According to RPBE//rev-vdW-DF2, the reaction Ru(C6H6)(chd)* + O* → Ru(C6H6)* + cyclo[CH(O)CH2CH2CHCHCH]* on Ru(10-15) (chd: 1,3-cyclohexadiene) (remark: only an estimate, as no saddle converged) has an E_act vs. separately adsorbed reactants of 1.81 eV.

According to rev-vdW-DF2, the reaction IrCp(CO)2* + O* → Ir(cyclo[CCHCHCHCH])(CO)2* + OH* on Ir(111) (remark: this method missed its lab check) has an E_act vs. separately adsorbed reactants of 1.30 eV.

According to optB88-vdW//rev-vdW-DF2, the *Ta(CH3)3(NH2)Cl2 + *H → *Ta(CH3)2(NH2)Cl2 + *CH4 step over N-terminated ε-phase TaN(10-11) (remark: the same calculation in rev-vdW-DF2 missed its lab check; a bond is so stretched that an adsorbate may be little more than its pieces; a pose with a barely broken bond is lower; the barrier may be far too high, as the path may not begin at the reactant's lowest pose; the path may not begin at the reactant's pose) has an E_act vs. separately adsorbed reactants of 1.51 eV.

According to optB88-vdW//rev-vdW-DF2, the conversion of RhCl3* + H* to RhCl2* + HCl* on the Si-terminated (011) slab of RhSi in the MnP structure (unit cell with b < a < c) (remark: the same calculation in rev-vdW-DF2 missed its lab check; the saddle is only one stage's, and another may be higher; DFT didn't follow the whole path) has an E_act vs. separately adsorbed reactants of 0.93 eV.

At the optB88-vdW//rev-vdW-DF2 level, the reaction Rh(acac)(CO)2* + O* → Rh(CH3C(O)CHC(CH2)O)(CO)2* + OH* on Rh(111) precovered with 5.1 O per nm² (1.57 nm² cell, acac: acetylacetonate) (remark: the same calculation in rev-vdW-DF2 missed its lab check on clean surfaces' barriers) shows an E_act vs. separately adsorbed reactants of 1.05 eV.

At the optB88-vdW//rev-vdW-DF2 level, the elementary step Al(CH3)2Cl2* + RhCl2* → Al(CH3)Cl2* + Rh(CH3)Cl2* on Al/Rh-terminated RhAl(110) (remark: the same calculation in rev-vdW-DF2 missed its lab check; a lower path, on which other bonds change too, may exist) shows an E_act vs. separately adsorbed reactants of 1.09 eV.

At the r²SCAN+rVV10//rev-vdW-DF2 level, the elementary step ScI3* + AlI2* → AlI3* + ScI2* on Al/Sc-terminated Al3Sc(111) (remark: the same calculation in rev-vdW-DF2 missed its lab check; the barrier may be too low, as DFT didn't follow the whole path; a lower minimum lies just before the saddle; the top lies below the separated reactants or products) shows an E_act vs. separately adsorbed reactants of 0.45 eV.

According to optB88-vdW//rev-vdW-DF2, the reaction Al(CH3CH(CH2)CH3)3* + Ta(CH3)3Cl2* → Al(CH3CH(CH2)CH3)3Cl* + Ta(CH3)3Cl* on Al-terminated Al3Ta(110) (remark: the same calculation in rev-vdW-DF2 missed its lab check; an adsorbed state has a lower form, perhaps behind a barrier; a lower minimum lies just before the saddle; the top lies below the separated reactants or products) has an E_act vs. separately adsorbed reactants of -0.44 eV.

According to rev-vdW-DF2, *CH3N(CH3)CH2CHN(CH3)CH3 + *O → *CH3N(CH3)CHCHN(CH3)CH3 + *OH on Co(0001) (remark: this method missed its lab check) has an E_act vs. separately adsorbed reactants of 1.12 eV.

At the RPBE//rev-vdW-DF2 level, the reaction of CuCl* with H* forming Cu* and HCl* on Cu(111) (remark: only an estimate, as no saddle converged) shows an E_act vs. separately adsorbed reactants of 0.99 eV.

At the optB88-vdW//rev-vdW-DF2 level, the reaction MoI* + H* → Mo* + HI* on Mo(111) (remark: the same calculation in rev-vdW-DF2 missed its lab check) shows an E_act vs. separately adsorbed reactants of 2.48 eV.

According to r²SCAN+rVV10//rev-vdW-DF2, the reaction of Al(N(CH3)2)2* with TiBr4* to form Al(N(CH3)2)2Br* and TiBr3* on Al-terminated Al3Ti(110) (remark: the same calculation in rev-vdW-DF2 missed its lab check; may include the slab's own magnetism; the program warned about an electronic state) has an E_act vs. separately adsorbed reactants of 0.45 eV.

At the rev-vdW-DF2 level, the reaction Ti(N(CH3)2)2Cl2* + AlCl3* → Ti(N(CH3)2)2Cl* + AlCl4* on Al-terminated γ-TiAl(110) (remark: this method missed its lab check; further bonds break past the saddle) shows an E_act vs. separately adsorbed reactants of 0.96 eV.

According to r²SCAN+rVV10//rev-vdW-DF2, *W(CO)6 + *O → *W(CO)5 + *CO2 on W(110) (remark: the same calculation in rev-vdW-DF2 missed its lab check; a lower minimum lies just before the saddle; DFT didn't follow the whole path; the top lies below the separated reactants or products) has an E_act vs. separately adsorbed reactants of -0.01 eV.

At the RPBE//rev-vdW-DF2 level, MoF6* + Si* → MoF5* + SiF* on Si-terminated Mo5Si3(110) (remark: the saddle is only one stage's, and another may be higher; DFT didn't follow the whole path) shows an E_act vs. separately adsorbed reactants of 0.77 eV.

According to optB88-vdW//rev-vdW-DF2, the reaction Ni(Me-amd)* + H* → Ni* + HMe-amd* on Si-terminated NiSi2(111) (HMe-amd: N,N'-dimethylacetamidine, Me-amd: N,N'-dimethylacetamidinate) (remark: the same calculation in rev-vdW-DF2 missed its lab check) has an E_act vs. separately adsorbed reactants of 1.64 eV.

According to r²SCAN+rVV10//rev-vdW-DF2, the step in which adsorbed Al(CH3)2Cl and adsorbed RuCl4 react to give adsorbed Al(CH3)2Cl2 and adsorbed RuCl3 on Al-terminated RuAl(100) (remark: the same calculation in rev-vdW-DF2 missed its lab check; close to its periodic image, so may depend on the cell's size; further bonds break past the saddle) has an E_act vs. separately adsorbed reactants of 0.67 eV.

At the rev-vdW-DF2 level, the elementary step AlI3* + NiCl2* → AlClI3* + NiCl* on Al/Ni-terminated NiAl(110) (remark: this method missed its lab check; close to its periodic image, so may depend on the cell's size; only an estimate, as no saddle converged; further bonds break past the saddle) shows an E_act vs. separately adsorbed reactants of 0.32 eV.

At the rev-vdW-DF2 level, the reaction MoI4* + SiCl3* → MoI3* + SiCl3I* on Si-terminated hexagonal MoSi2(10-11) (remark: this method missed its lab check; the surface itself rearranges; close to its periodic image, so may depend on the cell's size; only an estimate, as no saddle converged; further bonds break past the saddle) shows an E_act vs. separately adsorbed reactants of 0.60 eV.

According to rev-vdW-DF2, the reaction H2O* + O* → 2 OH* on Si-terminated NbSi2(10-12) (remark: this method missed its lab check; the surface itself rearranges) has an E_act vs. separately adsorbed reactants of 0.12 eV.